Relaxed structures from a DFT study of Ge on Al's site next to Zn on Al's site in Al2O3 (R-3c)

They can include metastable forms and reference structures, such as a clean host or a free molecule. Learned potentials proposed many of the starting structures, and made any amorphous part.

A periodic cell (Al74GeO114Zn, charge +1, net moment 1 μB), relaxed in HSE06:
190
Lattice="4.7529 10.9763 -4.3267 7.1293 -9.6043 -4.3267 -11.8822 -1.372 -4.3267" pbc="T T T"
O -0.723 -1.477 -11.906
O 1.649 0.11 -11.901
O -0.923 1.37 -11.9
Al -0.002 0.002 -11.056
Al 0.003 -2.735 -10.571
Al -2.381 1.375 -10.575
Al 2.381 1.372 -10.573
O -1.587 -5.243 -9.701
O -3.829 -4.116 -9.74
O 0.938 -4.099 -9.73
O 3.112 -2.851 -9.731
O -1.647 -2.806 -9.738
O -4.033 -1.257 -9.732
O 0.73 -1.252 -9.737
O 5.483 -1.262 -9.733
O -1.455 0.012 -9.733
O 3.299 -0.001 -9.732
O -4.031 1.261 -9.734
O 0.73 1.264 -9.738
O 5.482 1.259 -9.735
O -1.653 2.855 -9.734
O 3.104 2.857 -9.738
O -3.835 4.114 -9.733
O 0.922 4.116 -9.741
O -1.651 5.375 -9.732
Al -4.763 -5.464 -8.881
Al 0.017 -5.465 -8.884
Al -2.38 -1.356 -8.895
Al 2.378 -1.372 -8.901
Al 7.132 -1.371 -8.892
Al -4.753 2.744 -8.89
Al -0.004 2.746 -8.905
Al 4.754 2.745 -8.904
Al -2.375 6.852 -8.887
Al -4.768 -8.236 -8.399
Al -2.357 -4.1 -8.404
Al 2.381 -4.11 -8.411
Al -4.75 0.006 -8.414
Al -0.006 0 -8.418
Al 4.76 -0.005 -8.417
Al 9.505 -0.001 -8.41
Al -2.38 4.115 -8.412
Al 2.376 4.123 -8.423
Al -4.749 8.225 -8.403
O -0.92 -9.61 -7.562
O -3.104 -8.343 -7.587
O -5.487 -6.747 -7.564
O -0.732 -6.744 -7.58
O -3.299 -5.488 -7.584
O 1.458 -5.485 -7.571
O -5.486 -4.224 -7.571
O 4.027 -4.227 -7.569
O -3.106 -2.628 -7.57
O 1.65 -2.628 -7.568
O 6.398 -2.634 -7.574
O -5.685 -1.366 -7.569
O -0.921 -1.363 -7.565
O 3.831 -1.365 -7.56
O 8.587 -1.372 -7.57
O -3.108 -0.109 -7.573
O 1.65 -0.115 -7.578
O 6.403 -0.114 -7.57
O -5.485 1.482 -7.569
O -0.725 1.485 -7.567
O 4.027 1.481 -7.577
O 8.777 1.483 -7.57
O -3.301 2.744 -7.57
O 1.452 2.748 -7.58
O 6.207 2.742 -7.571
O -5.482 4.007 -7.57
O -0.729 4.004 -7.576
O 4.02 3.997 -7.567
O 8.775 4.003 -7.57
O -7.853 5.608 -7.575
O -3.104 5.599 -7.569
O 1.649 5.6 -7.575
O -5.672 6.863 -7.573
O -0.919 6.859 -7.569
O -3.102 8.119 -7.571
O -0.717 -4.213 -7.542
Al 2.373 1.373 -6.8
Al -7.134 -6.861 -6.727
Al -2.378 -6.857 -6.738
Al 2.375 -6.859 -6.728
Al -4.749 -2.747 -6.728
Al -0.002 -2.736 -6.724
Al 4.754 -2.745 -6.729
Al 9.526 -2.723 -6.704
Al -7.113 1.381 -6.707
Al -2.381 1.372 -6.732
Al 7.133 1.368 -6.732
Al -4.752 5.492 -6.726
Al 0.002 5.487 -6.74
Al 4.748 5.487 -6.737
Al -2.373 9.6 -6.728
Al -2.383 -1.377 -6.255
Al 2.369 -1.39 -6.262
Al 7.138 -1.375 -6.254
Al 4.769 2.742 -6.265
Al -0.013 2.754 -6.265
Al 2.377 6.863 -6.253
Al 2.377 -9.606 -6.248
Al -4.756 -5.49 -6.246
Al -0.001 -5.479 -6.245
Al 4.747 -5.486 -6.247
Al -7.122 -1.397 -6.229
Al -4.752 2.749 -6.247
Zn -9.493 2.771 -6.159
Al -2.375 6.86 -6.248
Al 7.128 6.851 -6.248
O 3.098 -8.121 -5.407
O 0.918 -6.858 -5.409
O 5.661 -6.871 -5.414
O -1.65 -5.599 -5.408
O 3.102 -5.6 -5.406
O 7.759 -5.611 -5.406
O -8.777 -4.01 -5.406
O -4.025 -4.006 -5.411
O 0.731 -4.001 -5.398
O 5.473 -4.002 -5.405
O -6.206 -2.755 -5.405
O -1.455 -2.737 -5.4
O 3.296 -2.739 -5.403
O -8.776 -1.493 -5.414
O -4.03 -1.487 -5.411
O 0.729 -1.482 -5.406
O 5.487 -1.49 -5.41
O -6.398 0.101 -5.419
O -1.665 0.109 -5.413
O 3.114 0.118 -5.405
O -8.538 1.286 -5.4
O 0.921 1.335 -5.433
O -3.837 1.373 -5.407
O 5.667 1.371 -5.407
O -6.41 2.636 -5.411
O -1.647 2.628 -5.407
O 3.089 2.625 -5.42
O -4.025 4.228 -5.407
O 0.723 4.228 -5.42
O 5.475 4.224 -5.405
O -1.459 5.484 -5.41
O 3.298 5.49 -5.413
O 0.729 6.745 -5.405
O 5.479 6.752 -5.409
O 3.105 8.346 -5.412
O 0.921 9.603 -5.408
Al 4.741 -8.236 -4.562
Al -2.377 -4.114 -4.57
Al 2.377 -4.118 -4.564
Al -9.518 -0.025 -4.551
Al -4.75 -0.004 -4.566
Al -0.046 -0.028 -4.578
Al 4.794 -0.023 -4.571
Al -2.384 4.111 -4.567
Al 2.363 4.141 -4.569
Al 4.752 8.241 -4.567
Al 2.375 -6.86 -4.086
Al 0.003 -2.755 -4.083
Al 4.746 -2.751 -4.084
Al -4.752 -2.746 -4.084
Al -7.124 1.371 -4.062
Al -2.388 1.373 -4.087
Ge 2.369 1.357 -4.113
Al -0.035 5.489 -4.101
Al 4.767 5.516 -4.099
O 1.474 -0.011 -3.266
O -0.728 1.243 -3.254
O 4.01 1.272 -3.267
O 1.592 2.8 -3.348
O 3.856 4.088 -3.3
O 1.652 5.412 -3.294
O 1.645 -5.38 -3.241
O -0.923 -4.118 -3.245
O 3.828 -4.117 -3.242
O -3.105 -2.857 -3.244
O 1.65 -2.856 -3.24
O -5.481 -1.261 -3.247
O -0.718 -1.26 -3.242
O 4.027 -1.254 -3.246
O -3.298 -0.003 -3.245
O -5.479 1.259 -3.245
O -3.106 2.855 -3.245
O -0.923 4.111 -3.249
Al -2.382 -1.375 -2.402
Al 2.39 -1.399 -2.384
Al -0.021 2.731 -2.408
Al -0.022 -0.003 -1.907
O 0.924 -1.366 -1.092
O -1.657 -0.111 -1.08
O 0.731 1.48 -1.1

A periodic cell (Al74GeO114Zn), relaxed in HSE06:
190
Lattice="4.7529 10.9763 -4.3267 7.1293 -9.6043 -4.3267 -11.8822 -1.372 -4.3267" pbc="T T T"
O -0.738 -1.479 -11.897
O 1.647 0.116 -11.899
O -0.926 1.354 -11.923
Al 0.004 -0.001 -11.058
Al -0.007 -2.737 -10.574
Al -2.376 1.328 -10.583
Al 2.372 1.373 -10.572
O -1.621 2.81 -9.812
O -3.887 4.115 -9.812
O -1.624 5.424 -9.812
O -1.65 -5.377 -9.73
O -3.828 -4.113 -9.742
O 0.915 -4.113 -9.735
O -1.651 -2.857 -9.733
O 3.091 -2.84 -9.705
O -4.026 -1.263 -9.736
O 0.724 -1.256 -9.732
O 5.48 -1.256 -9.732
O -1.457 -0.014 -9.736
O 3.296 0.009 -9.726
O -4.027 1.251 -9.743
O 0.723 1.262 -9.737
O 5.483 1.263 -9.734
O 3.108 2.857 -9.74
O 0.929 4.12 -9.743
Al -4.75 -5.474 -8.911
Al 0.001 -5.488 -8.895
Al -2.382 -1.379 -8.887
Al 2.37 -1.363 -8.884
Al 7.128 -1.373 -8.895
Al -4.74 2.739 -8.888
Al 4.751 2.742 -8.892
Al -0.003 2.759 -8.888
Al -2.388 6.851 -8.888
Al -4.751 -8.249 -8.424
Al -2.374 -4.118 -8.415
Al 2.378 -4.108 -8.413
Al -4.759 0.001 -8.408
Al -0.003 0.005 -8.413
Al 4.753 -0.001 -8.412
Al 9.501 -0.002 -8.415
Al 2.378 4.111 -8.408
Al -4.75 8.237 -8.408
Zn -2.377 4.116 -8.134
O -0.926 -9.592 -7.568
O -3.111 -8.343 -7.573
O -5.495 -6.759 -7.568
O -0.728 -6.746 -7.572
O -3.302 -5.496 -7.578
O 1.456 -5.485 -7.574
O -5.464 -4.222 -7.596
O -0.729 -4.228 -7.572
O 4.026 -4.228 -7.572
O -3.104 -2.643 -7.57
O 1.645 -2.632 -7.561
O 6.402 -2.635 -7.574
O -5.678 -1.375 -7.572
O -0.922 -1.373 -7.57
O 3.832 -1.369 -7.563
O 8.584 -1.371 -7.572
O -3.11 -0.135 -7.567
O 1.646 -0.115 -7.567
O 6.402 -0.113 -7.572
O -5.525 1.461 -7.576
O -0.736 1.487 -7.581
O 4.037 1.482 -7.568
O 8.772 1.491 -7.578
O 1.496 2.718 -7.576
O 6.212 2.749 -7.573
O -5.475 4.01 -7.581
O 4.029 4.004 -7.572
O 8.775 4.022 -7.568
O -7.859 5.6 -7.57
O 1.671 5.608 -7.567
O -5.693 6.877 -7.567
O -0.921 6.853 -7.581
O -3.103 8.17 -7.576
O -3.389 2.612 -7.538
O -0.569 3.992 -7.538
O -3.174 5.745 -7.538
Al -2.372 -6.867 -6.728
Al 2.375 -6.859 -6.737
Al -4.755 -2.739 -6.731
Al -0.003 -2.743 -6.731
Al 4.754 -2.743 -6.737
Al 9.507 -2.743 -6.731
Al -2.379 1.345 -6.722
Al -7.144 1.365 -6.73
Al 2.389 1.364 -6.73
Al 7.12 1.371 -6.728
Al -4.776 5.503 -6.723
Al 0.023 5.5 -6.723
Al 4.749 5.485 -6.731
Al -2.377 9.621 -6.73
Ge -7.13 -6.86 -6.635
Al -4.715 -5.465 -6.256
Al -0.004 -5.488 -6.254
Al 4.752 -5.488 -6.257
Al 7.13 -1.369 -6.254
Al 7.089 6.882 -6.256
Al 2.379 -9.603 -6.246
Al -7.129 -1.375 -6.245
Al -2.38 -1.381 -6.247
Al 2.375 -1.375 -6.246
Al -9.509 2.747 -6.246
Al -4.76 2.719 -6.246
Al 4.755 2.747 -6.245
Al 0.024 2.752 -6.246
Al -2.396 6.879 -6.246
Al 2.385 6.863 -6.247
O 3.108 -8.115 -5.402
O 0.92 -6.86 -5.412
O 5.671 -6.86 -5.41
O -1.647 -5.598 -5.41
O 3.104 -5.597 -5.41
O 7.849 -5.599 -5.402
O -8.786 -3.998 -5.416
O -4.013 -3.998 -5.409
O 0.723 -4.002 -5.415
O 5.481 -4.006 -5.41
O 3.3 -2.75 -5.402
O -6.208 -2.748 -5.41
O -1.454 -2.744 -5.406
O -8.782 -1.48 -5.413
O -4.028 -1.488 -5.405
O 0.728 -1.484 -5.404
O 5.48 -1.483 -5.412
O -6.409 0.107 -5.399
O -1.65 0.106 -5.408
O 3.104 0.108 -5.407
O -8.589 1.374 -5.407
O -3.84 1.354 -5.378
O 0.924 1.371 -5.405
O 5.672 1.367 -5.413
O -6.406 2.631 -5.405
O -1.65 2.633 -5.419
O 3.111 2.629 -5.399
O -4.025 4.228 -5.419
O 0.747 4.231 -5.378
O 5.483 4.231 -5.41
O -1.456 5.487 -5.419
O 3.301 5.489 -5.405
O 0.732 6.752 -5.408
O 5.468 6.757 -5.409
O 3.103 8.346 -5.406
O 0.92 9.605 -5.404
Al 4.762 -8.242 -4.585
Al -2.369 -4.116 -4.56
Al 2.362 -4.12 -4.585
Al -9.504 0.001 -4.565
Al -4.759 -0.009 -4.557
Al -0.001 0.002 -4.568
Al 4.751 0.002 -4.565
Al -2.377 4.116 -4.575
Al 2.387 4.117 -4.557
Al 4.748 8.24 -4.56
Al 2.359 -6.853 -4.098
Al -4.757 -2.748 -4.086
Al 0 -2.739 -4.088
Al 4.766 -2.733 -4.098
Al -7.129 1.374 -4.086
Al -2.385 1.37 -4.086
Al 2.374 1.372 -4.086
Al 0.005 5.483 -4.086
Al 4.757 5.488 -4.086
O 1.634 -5.364 -3.269
O 1.657 -2.854 -3.251
O -0.914 -4.11 -3.243
O 3.847 -4.122 -3.242
O -3.104 -2.855 -3.243
O -5.477 -1.26 -3.241
O -0.728 -1.261 -3.245
O 4.027 -1.266 -3.247
O -3.297 -0.002 -3.234
O 1.453 0 -3.246
O -5.484 1.26 -3.236
O -0.731 1.261 -3.248
O 4.016 1.251 -3.242
O -3.105 2.858 -3.245
O 1.65 2.854 -3.236
O -0.923 4.115 -3.245
O 3.829 4.12 -3.241
O 1.649 5.379 -3.234
Al -2.377 -1.374 -2.404
Al 2.379 -1.364 -2.401
Al -0.001 2.743 -2.41
Al 0.001 -0.003 -1.927
O 0.918 -1.37 -1.083
O -1.649 -0.116 -1.088
O 0.727 1.484 -1.086

A periodic cell (Al74GeO114Zn, charge -2), relaxed in HSE06:
190
Lattice="4.7529 10.9763 -4.3267 7.1293 -9.6043 -4.3267 -11.8822 -1.372 -4.3267" pbc="T T T"
O -0.732 -1.48 -11.89
O 1.649 0.11 -11.904
O -0.923 1.372 -11.901
Al 0.001 0.001 -11.054
Al 0 -2.743 -10.569
Al -2.374 1.375 -10.573
Al 2.384 1.37 -10.585
O -1.587 -5.245 -9.703
O -3.835 -4.111 -9.728
O 0.936 -4.108 -9.727
O 3.102 -2.852 -9.741
O -1.644 -2.81 -9.739
O -4.01 -1.254 -9.744
O 0.732 -1.257 -9.738
O 5.476 -1.257 -9.74
O -1.448 0.009 -9.737
O 3.295 -0.002 -9.737
O -4.009 1.263 -9.732
O 0.731 1.262 -9.749
O 5.478 1.261 -9.731
O -1.649 2.857 -9.735
O 3.104 2.856 -9.748
O -3.827 4.114 -9.732
O 0.922 4.108 -9.741
O -1.654 5.38 -9.725
Al -4.777 -5.471 -8.881
Al 0.014 -5.486 -8.892
Al -2.37 -1.359 -8.892
Al 2.378 -1.367 -8.892
Al 7.122 -1.369 -8.89
Al -4.742 2.737 -8.89
Al 0.003 2.739 -8.89
Al 4.747 2.744 -8.891
Al -2.378 6.861 -8.891
Al -4.769 -8.22 -8.406
Al -2.352 -4.111 -8.42
Al 2.371 -4.108 -8.413
Al -4.755 -0.017 -8.398
Al 0.013 0.007 -8.406
Al 4.741 0.008 -8.401
Al 9.504 0 -8.404
Al -2.37 4.121 -8.41
Al 2.375 4.103 -8.41
Al -4.764 8.223 -8.414
O -0.915 -9.627 -7.55
O -3.099 -8.347 -7.588
O -0.725 -6.758 -7.589
O -3.296 -5.491 -7.576
O 1.458 -5.488 -7.572
O -5.485 -4.244 -7.565
O 3.998 -4.216 -7.564
O -3.071 -2.643 -7.565
O 1.645 -2.633 -7.574
O 6.392 -2.622 -7.577
O -5.563 -1.455 -7.588
O -0.911 -1.364 -7.568
O 3.838 -1.399 -7.61
O 8.578 -1.348 -7.564
O -3.093 -0.114 -7.569
O 1.655 -0.115 -7.584
O 6.396 -0.106 -7.573
O -5.415 1.506 -7.562
O -0.745 1.49 -7.599
O 4.026 1.499 -7.585
O 8.776 1.489 -7.57
O 1.446 2.738 -7.587
O 6.214 2.745 -7.579
O -3.274 2.757 -7.565
O -5.465 4.012 -7.574
O -0.731 4.013 -7.582
O 4.042 4.024 -7.611
O 8.77 4.005 -7.565
O -7.836 5.608 -7.571
O -3.107 5.601 -7.571
O 1.649 5.597 -7.587
O -5.668 6.858 -7.556
O -0.931 6.856 -7.58
O -3.108 8.119 -7.576
O -5.504 -6.754 -7.53
O -0.711 -4.221 -7.548
O -7.478 -0.128 -7.536
Al -7.14 -6.861 -6.72
Al -2.372 -6.863 -6.74
Al 2.369 -6.861 -6.727
Al -4.712 -2.779 -6.73
Al 0.004 -2.742 -6.719
Al 4.751 -2.737 -6.731
Al 9.513 -2.746 -6.738
Al -7.087 1.409 -6.73
Al -2.366 1.372 -6.728
Al 7.127 1.376 -6.722
Al -4.752 5.49 -6.726
Al -0.001 5.492 -6.733
Al 4.748 5.488 -6.734
Al -2.373 9.596 -6.72
Al 2.383 1.373 -6.642
Al -0.003 -5.486 -6.252
Al 2.38 -1.371 -6.262
Al -4.729 2.747 -6.251
Al 0.006 2.755 -6.252
Al 4.748 2.757 -6.253
Al 2.364 -9.599 -6.242
Al -4.759 -5.508 -6.249
Al 4.728 -5.474 -6.246
Al -7.056 -1.358 -6.249
Al -2.366 -1.377 -6.248
Al 7.136 -1.37 -6.247
Al 7.124 6.846 -6.25
Al -2.38 6.863 -6.249
Al 2.368 6.857 -6.247
Zn -9.528 2.753 -6.093
O 3.19 0.055 -5.526
O 0.845 1.335 -5.486
O 3.098 2.735 -5.502
O 0.698 6.783 -5.452
O 3.094 -8.122 -5.4
O 0.918 -6.861 -5.416
O 5.615 -6.878 -5.41
O -1.651 -5.605 -5.42
O 3.091 -5.599 -5.404
O -8.779 -4.021 -5.406
O -4.022 -4.022 -5.413
O 0.728 -4.014 -5.401
O 5.453 -3.993 -5.398
O -6.194 -2.756 -5.401
O -1.458 -2.757 -5.414
O 3.286 -2.747 -5.407
O -8.772 -1.504 -5.433
O -3.997 -1.502 -5.387
O 0.717 -1.505 -5.419
O 5.489 -1.489 -5.411
O -1.657 0.11 -5.409
O -8.486 1.243 -5.4
O -3.814 1.377 -5.399
O 5.702 1.38 -5.426
O -6.381 2.638 -5.411
O -1.648 2.644 -5.406
O -4.022 4.233 -5.406
O 5.514 4.235 -5.436
O 0.707 4.269 -5.449
O -1.474 5.5 -5.41
O 3.314 5.509 -5.431
O 5.487 6.747 -5.405
O 3.088 8.336 -5.392
O 0.911 9.611 -5.404
O 7.687 -5.604 -5.34
O -6.318 0.088 -5.347
Al 4.738 -8.24 -4.562
Al -2.374 -4.126 -4.566
Al 2.368 -4.115 -4.56
Al -9.501 -0.022 -4.585
Al -0.005 -0.012 -4.572
Al 4.75 0.014 -4.581
Al -2.379 4.127 -4.56
Al -4.713 -0.009 -4.547
Al 2.368 4.167 -4.525
Al 4.742 8.215 -4.55
Al 2.371 -6.862 -4.085
Al -4.756 -2.751 -4.085
Al -0.012 -2.737 -4.075
Al 4.744 -2.732 -4.089
Al -7.114 1.332 -4.093
Al -2.369 1.379 -4.083
Al 0.002 5.499 -4.094
Al 4.763 5.477 -4.097
Ge 2.344 1.451 -3.79
O 1.649 5.531 -3.359
O -0.925 -4.118 -3.251
O -0.835 -1.309 -3.256
O 1.418 3.099 -3.31
O 3.895 4.088 -3.327
O 1.65 -5.386 -3.245
O 3.83 -4.117 -3.24
O -3.121 -2.873 -3.244
O 1.643 -2.895 -3.234
O -5.469 -1.275 -3.222
O 4.024 -1.258 -3.249
O 1.265 -0.262 -3.204
O -3.304 0.008 -3.234
O -5.476 1.261 -3.224
O -0.743 1.259 -3.237
O -3.122 2.858 -3.246
O -0.985 4.156 -3.239
Al -2.416 -1.39 -2.397
Al 2.378 -1.409 -2.394
Al -0.063 2.789 -2.38
Al -0.031 -0.044 -1.917
O -1.665 -0.121 -1.068
O 0.728 1.477 -1.107
O 0.905 -1.402 -1.029

A periodic cell (Al74GeO114Zn, charge +1, net moment 1 μB), relaxed in DD-r2SCAN (32.2% exact exchange):
190
Lattice="4.7188 10.8976 -4.2966 7.0782 -9.5354 -4.2966 -11.797 -1.3622 -4.2966" pbc="T T T"
O -0.718 -1.466 -11.824
O 1.637 0.108 -11.819
O -0.915 1.36 -11.818
Al -0.002 0.002 -10.979
Al 0.004 -2.716 -10.499
Al -2.364 1.364 -10.503
Al 2.363 1.362 -10.501
O -3.801 -4.087 -9.673
O 0.931 -4.07 -9.662
O -1.634 -2.785 -9.67
O 3.091 -2.831 -9.664
O 5.444 -1.254 -9.666
O -4.004 -1.249 -9.665
O 0.726 -1.244 -9.669
O -1.445 0.012 -9.666
O 3.275 -0.001 -9.665
O -4.002 1.252 -9.666
O 0.726 1.256 -9.67
O 5.443 1.25 -9.668
O -1.641 2.834 -9.667
O 3.082 2.835 -9.67
O -3.809 4.084 -9.665
O 0.914 4.086 -9.673
O -1.638 5.336 -9.665
O -1.575 -5.209 -9.634
Al -4.725 -5.428 -8.821
Al 0.017 -5.427 -8.821
Al 2.361 -1.363 -8.838
Al 7.082 -1.363 -8.83
Al -2.362 -1.347 -8.832
Al -4.72 2.724 -8.827
Al -0.004 2.726 -8.842
Al 4.72 2.724 -8.842
Al -2.358 6.802 -8.825
Al 2.365 -4.081 -8.353
Al -4.716 0.005 -8.357
Al -0.005 -0.001 -8.361
Al 4.726 -0.006 -8.36
Al 9.437 -0.002 -8.353
Al -2.363 4.085 -8.355
Al 2.359 4.093 -8.365
Al -4.732 -8.177 -8.345
Al -2.339 -4.072 -8.347
Al -4.715 8.166 -8.347
O -0.912 -9.541 -7.512
O -3.082 -8.283 -7.534
O -5.447 -6.699 -7.514
O -0.727 -6.696 -7.526
O -3.273 -5.449 -7.531
O 1.449 -5.446 -7.518
O -5.445 -4.193 -7.519
O -0.712 -4.182 -7.49
O 3.998 -4.197 -7.517
O -3.084 -2.61 -7.518
O 1.639 -2.61 -7.515
O 6.354 -2.617 -7.521
O -5.644 -1.356 -7.516
O -0.914 -1.354 -7.512
O 3.805 -1.355 -7.507
O 8.527 -1.364 -7.518
O -3.087 -0.107 -7.521
O 1.638 -0.114 -7.525
O 6.357 -0.113 -7.518
O -5.448 1.47 -7.517
O -0.72 1.473 -7.515
O 3.999 1.469 -7.524
O 8.714 1.471 -7.517
O -3.277 2.723 -7.517
O 1.443 2.728 -7.526
O 6.163 2.722 -7.518
O -5.444 3.979 -7.517
O -0.725 3.975 -7.523
O 3.991 3.968 -7.513
O 8.712 3.975 -7.518
O -7.796 5.567 -7.522
O -3.082 5.558 -7.517
O 1.637 5.559 -7.521
O -5.631 6.814 -7.52
O -0.912 6.81 -7.517
O -3.08 8.062 -7.519
Al 2.356 1.362 -6.753
Al -7.081 -6.813 -6.68
Al -2.361 -6.808 -6.69
Al 2.358 -6.81 -6.68
Al -4.715 -2.728 -6.681
Al -0.001 -2.717 -6.676
Al 4.72 -2.726 -6.682
Al 9.459 -2.704 -6.656
Al -7.061 1.364 -6.655
Al -2.365 1.361 -6.685
Al 7.082 1.358 -6.684
Al 0.001 5.448 -6.692
Al 4.714 5.447 -6.689
Al -4.717 5.452 -6.678
Al -2.356 9.531 -6.681
Al 2.36 -9.538 -6.206
Al -4.721 -5.451 -6.205
Al 0 -5.44 -6.202
Al 4.715 -5.448 -6.204
Al -7.071 -1.388 -6.187
Al -2.366 -1.368 -6.212
Al 2.353 -1.38 -6.219
Al 7.087 -1.365 -6.212
Al -4.718 2.729 -6.204
Al -0.013 2.732 -6.222
Al 4.734 2.722 -6.221
Al -2.357 6.81 -6.206
Al 2.359 6.813 -6.21
Al 7.077 6.802 -6.205
Zn -9.424 2.751 -6.131
O 3.077 -8.064 -5.37
O 0.911 -6.809 -5.371
O 5.622 -6.822 -5.376
O -1.637 -5.559 -5.37
O 3.081 -5.56 -5.368
O 7.716 -5.57 -5.372
O -8.714 -3.982 -5.369
O -3.995 -3.979 -5.373
O 0.727 -3.973 -5.36
O 5.436 -3.975 -5.368
O -6.162 -2.735 -5.368
O -1.445 -2.717 -5.362
O 3.272 -2.72 -5.365
O -8.713 -1.481 -5.377
O -4 -1.476 -5.373
O 0.725 -1.47 -5.369
O 5.449 -1.48 -5.373
O -6.353 0.099 -5.38
O -1.652 0.107 -5.375
O 3.09 0.117 -5.365
O -8.482 1.285 -5.367
O 0.916 1.326 -5.393
O -3.81 1.363 -5.37
O 5.625 1.36 -5.37
O -6.364 2.616 -5.373
O -1.635 2.609 -5.37
O 3.068 2.604 -5.379
O -3.996 4.197 -5.37
O 0.718 4.195 -5.382
O 5.433 4.193 -5.363
O -1.449 5.444 -5.372
O 3.273 5.448 -5.373
O 0.724 6.695 -5.366
O 5.44 6.704 -5.372
O 3.084 8.285 -5.374
O 0.914 9.533 -5.37
Al 4.708 -8.176 -4.531
Al -2.36 -4.085 -4.537
Al 2.361 -4.089 -4.532
Al -9.449 -0.022 -4.521
Al -4.716 -0.005 -4.534
Al -0.045 -0.028 -4.546
Al 4.759 -0.024 -4.539
Al -2.366 4.081 -4.535
Al 2.343 4.108 -4.541
Al 4.718 8.183 -4.534
Al 2.358 -6.811 -4.058
Al -4.718 -2.727 -4.057
Al 0.003 -2.736 -4.055
Al 4.714 -2.733 -4.057
Ge 2.352 1.345 -4.086
Al -2.371 1.362 -4.059
Al -0.033 5.449 -4.073
Al 4.732 5.479 -4.072
Al -7.073 1.363 -4.035
O 1.582 2.773 -3.326
O 3.822 4.058 -3.268
O 1.644 5.364 -3.262
O 1.634 -5.343 -3.218
O -0.915 -4.089 -3.221
O 3.802 -4.088 -3.219
O -3.083 -2.836 -3.221
O 1.638 -2.835 -3.218
O -5.442 -1.253 -3.225
O -0.713 -1.252 -3.22
O 3.998 -1.246 -3.224
O -3.273 -0.003 -3.223
O 1.467 -0.008 -3.245
O -0.722 1.234 -3.232
O -5.44 1.251 -3.223
O 3.976 1.263 -3.244
O -3.083 2.834 -3.222
O -0.915 4.081 -3.227
Al -2.364 -1.366 -2.385
Al 2.372 -1.388 -2.368
Al -0.019 2.712 -2.391
Al -0.021 -0.003 -1.896
O 0.918 -1.356 -1.085
O -1.644 -0.111 -1.073
O 0.727 1.469 -1.092
